Relaxed structures from a DFT study of a vacancy of O at the 180° domain wall on (010) in polar orthorhombic (Pca21) HfO2

They can include metastable forms and reference structures, such as a clean host or a free molecule. Learned potentials proposed many of the starting structures, and made any amorphous part.

The defect with the wall at one place (Hf56O111, charge +2), relaxed in r2SCAN+rVV10:
167
Lattice="5.013 5.2835 0 -5.013 5.2835 0 0.0002 0.0002 35.412" pbc="T T T"
O -1.205 1.379 0.22
O -3.713 6.548 0.222
O 1.3 6.548 0.222
O -1.205 6.662 0.22
Hf 0.08 2.828 1.163
Hf -2.427 5.104 1.165
Hf 2.586 5.104 1.165
Hf 0.08 8.111 1.162
O -3.076 3.327 2.137
O 1.937 3.327 2.137
O -0.567 4.61 2.136
O -0.567 9.893 2.136
O -0.555 1.972 2.906
O -3.06 5.969 2.907
O 1.953 5.969 2.907
O -0.555 7.256 2.906
Hf 0.107 0.188 3.857
Hf 0.107 5.472 3.857
Hf -2.399 7.758 3.859
Hf 2.614 7.758 3.859
O -1.159 3.891 4.852
O -3.664 4.06 4.852
O 1.348 4.06 4.851
O -1.159 9.175 4.852
O -1.143 1.245 5.255
O -1.143 6.529 5.255
O -3.651 6.707 5.255
O 1.363 6.707 5.256
Hf 0.104 2.831 6.199
Hf -2.404 5.127 6.203
Hf 2.61 5.127 6.202
Hf 0.104 8.113 6.202
O -3.092 3.362 7.224
O 1.918 3.363 7.223
O -0.585 4.599 7.223
O -0.584 9.883 7.223
O -0.566 1.97 7.948
O -3.07 5.995 7.948
O -0.563 7.256 7.95
O 1.946 5.991 7.952
Hf 0.119 0.202 8.892
Hf 0.122 5.477 8.894
Hf -2.386 7.776 8.895
Hf 2.63 7.772 8.893
O -1.151 3.889 9.922
O -3.657 4.082 9.924
O 1.353 4.079 9.93
O -1.153 9.187 9.924
O -1.113 1.251 10.329
O -1.116 6.537 10.314
O -3.624 6.732 10.311
O 1.392 6.731 10.319
Hf -2.385 5.145 11.239
Hf 0.125 8.134 11.23
Hf 0.119 2.836 11.256
Hf 2.626 5.146 11.254
O -3.093 3.388 12.31
O 1.926 3.381 12.294
O -0.569 4.609 12.277
O -0.578 9.886 12.312
O -3.058 6 12.991
O 1.978 6.012 13.022
O -0.537 7.266 12.996
O -0.549 1.984 13.058
Hf 0.131 5.515 13.92
Hf -2.324 7.782 13.913
Hf 0.148 0.21 13.958
Hf -2.379 2.518 13.954
O -1.136 3.945 14.95
O 1.373 4.117 14.97
O -1.14 9.189 15.02
O -3.644 4.12 15.055
O -3.568 6.768 15.312
O -1.091 6.504 15.384
O 1.404 6.774 15.37
O -1.065 1.314 15.524
Hf 0.226 2.928 16.151
Hf -2.396 5.15 16.346
Hf 2.634 5.175 16.36
Hf 0.103 8.103 16.352
O 1.859 3.413 17.387
O 4.342 4.626 17.433
O -3.212 3.431 17.489
O -0.688 4.351 17.45
O -3.333 6.103 17.966
O 1.889 6.076 18.035
O -0.674 7.126 18.007
Hf -4.826 5.239 19.138
Hf 0.105 5.391 19.065
Hf -2.414 7.727 19.067
Hf 2.463 7.779 19.179
O -1.114 3.743 20.046
O 1.4 4.066 20.047
O -3.615 4.014 20.148
O 3.846 6.434 20.097
O -1.107 9.015 20.087
O -1.17 6.399 20.392
O -3.671 6.657 20.434
O 1.322 6.679 20.477
Hf 0.161 2.794 21.469
Hf -2.36 5.086 21.542
Hf 2.642 5.083 21.466
Hf 0.087 8.033 21.543
O -3.092 3.299 22.438
O 1.96 3.317 22.399
O -0.551 4.566 22.414
O -0.553 9.879 22.376
O -0.642 1.887 23.073
O 1.89 5.946 23.137
O -3.118 5.967 23.166
O -0.643 7.182 23.172
Hf 0.053 0.15 24.185
Hf 0.063 5.424 24.205
Hf -2.458 7.724 24.212
Hf 2.56 7.715 24.186
O 1.264 3.871 25.09
O -1.242 3.997 25.079
O 3.771 4.004 25.075
O 1.263 9.156 25.088
O -1.214 6.53 25.535
O 3.808 6.531 25.506
O -3.726 6.631 25.525
O 1.296 6.628 25.52
Hf 0.011 2.803 26.527
Hf -2.494 5.077 26.523
Hf 2.525 5.082 26.524
Hf 0.016 8.087 26.522
O -1.846 3.295 27.442
O -4.355 4.592 27.444
O 0.662 4.593 27.441
O -1.846 8.58 27.439
O 0.675 1.94 28.215
O -1.837 5.951 28.215
O 3.185 5.957 28.207
O 0.676 7.221 28.211
Hf 0.014 0.161 29.22
Hf 0.01 5.444 29.218
Hf -2.495 7.735 29.219
Hf 2.517 7.736 29.222
O 1.26 3.868 30.151
O -1.248 4.032 30.152
O 3.765 4.034 30.15
O 1.26 9.151 30.153
O -1.228 1.388 30.565
O -3.734 6.515 30.567
O 1.278 6.513 30.564
O -1.227 6.673 30.565
Hf 0.011 2.812 31.559
Hf -2.495 5.096 31.562
Hf 2.517 5.096 31.561
Hf 0.01 8.096 31.559
O -1.836 3.311 32.504
O -4.344 4.601 32.503
O 0.668 4.601 32.502
O -1.836 8.594 32.503
O 0.686 1.958 33.276
O -1.822 5.958 33.276
O 3.191 5.958 33.276
O 0.687 7.241 33.275
Hf 0.039 0.181 34.254
Hf 0.039 5.464 34.254
Hf -2.468 7.741 34.256
Hf 2.546 7.741 34.256
O -1.181 3.904 35.191
O -3.687 4.022 35.189
O 1.326 4.022 35.189
O -1.181 9.188 35.191
